According to PBE+D3(BJ), a sheet of TaS2 (two layers, turned 180°, S over S) has a unit cell dimension a of 3.307 Å, a mean nearest-neighbour distance of 2.469 Å, a vertical height h between the lowest and highest atoms of 9.623 Å and a centre-to-centre interlayer spacing of 6.485 Å.